First-principles data

Within DD-PBE0 on r²SCAN geometries, an additional iridium atom in the amorphous GeO₂ matrix (q = 0, cell-to-cell mean) (remark: not checked against measurements; a learned potential made the glass) is found to have an Em (10 Å, from lowest-energy site) of 2.13 eV.
Within DD-PBE0 on r²SCAN geometries, amorphous BN (sp²-bonded) containing one interstitial Rh atom (q = +1, cell-to-cell mean) (remark: not checked against measurements; the glass is a bond-switching model; the guest binds to a flaw of the glass in some cells; a saddle is unconfirmed) is found to have an Em (10 Å, from lowest-energy site) of 2.84 eV.
Within r2SCAN, an extra In atom in amorphous CaMgSi2O6 (charge +1, mean over cells) (remark: not checked against measurements; a learned potential made the glass; a lower path may be missing) is found to have an Em (10 Å, from lowest-energy site) of 2.35 eV.
Within PBEsol on r²SCAN geometries, an additional silver atom in the amorphous Zn₂SiO₄ matrix (q = +1, cell-to-cell mean) (remark: not checked against measurements; a learned potential made the glass) is found to have an Em (10 Å, from lowest-energy site) of 1.62 eV.
an additional Rh atom in BPSG containing three B and two P atoms for every 14 Si atoms (q = 0, cell-to-cell mean) was studied in r²SCAN+rVV10 on r²SCAN geometries (remark: not checked against measurements; the glass is a bond-switching model), where its Em (10 Å, from lowest-energy site) equals 1.47 eV.
Within PBEsol on r²SCAN geometries, an additional aluminum atom in the amorphous Y₂Si₂O₇ matrix (q = +3, cell-to-cell mean) (remark: not checked against measurements; a learned potential made the glass; a lower path may be missing) is found to have an Em (10 Å, from lowest-energy site) of 3.19 eV.
an interstitial Pt atom in fluorinated silicate glass (SiOF) containing 7% F (q = 0, cell-to-cell mean) was studied in HSE06 on r²SCAN geometries (remark: not checked against measurements; the glass is a bond-switching model), where its Em (10 Å, from lowest-energy site) equals 1.42 eV.
an extra Ir atom in amorphous silicon oxycarbide with 9% C and no H (charge 0, mean over cells) was studied in DD-PBE0 on r²SCAN geometries (remark: not checked against measurements; the glass is a bond-switching model), where its Em (10 Å, from lowest-energy site) equals 2.56 eV.